At the r²SCAN level, MnBiBa$_3$F$_5$ (space group R-3m, rhombohedral) shows a calculated energy gap of 0.42 eV.

At the HSE level, Ca3AsHCl2 (space group P4/mmm) shows a calculated energy gap of 2.84 eV.

At the HSE level, CaLaAlO4 (space group I4mm) shows a calculated energy gap of 4.48 eV.

According to HSE, VThN$_3$ (space group R3c, rhombohedral) has a calculated energy gap of 2.01 eV.

According to r²SCAN, Nb$_2$Li$_3$S$_4$Cl (space group R-3m, rhombohedral) has a calculated energy gap of 1.09 eV.

According to DD-r²SCANH with spin-orbit coupling, Ba$_3$P$_4$O$_{13}$ (barium tetrapolyphosphate) (space group P1, triclinic) has a calculated energy gap of 9.12 eV.

According to r²SCAN, YbPO$_4$ (ytterbium(III) phosphate) (space group Cmcm, orthorhombic) has a calculated energy gap of 0.73 eV.

According to r²SCAN+U, WHoBa$_2$O$_6$ (space group I4/mmm, tetragonal) (remark: 4f levels left out) has a calculated energy gap of 0.98 eV.

According to r²SCAN, KCo$_2$P$_2$O$_8$ (space group R-3, rhombohedral) has a calculated energy gap of 0.72 eV.

At the r²SCAN level, Fe$_2$RbF$_6$ (space group Imma, orthorhombic) shows a calculated energy gap of 0.00 eV.

At the r²SCAN level, NaSmAu4 (space group F-43m) (remark: 4f levels left out) shows a calculated energy gap of 0.00 eV.

At the HSE level, Cs$_4$BS$_2$I$_3$ (space group P-62m, hexagonal) shows a calculated energy gap of 3.72 eV.

At the r²SCAN level, SrB (space group Cmcm, orthorhombic) shows a calculated energy gap of 0.00 eV.

At the r²SCAN level, VGdC$_2$ (space group P6$_3$/mmc, hexagonal) shows a calculated energy gap of 0.00 eV.

According to HSE, GaCsO$_2$ (space group Fd-3m, cubic) has a calculated energy gap of 4.84 eV.

According to HSE, ordered Rb$_{0.5}$K$_{0.5}$MgH$_3$ (space group P4/mmm, tetragonal) has a calculated energy gap of 3.37 eV.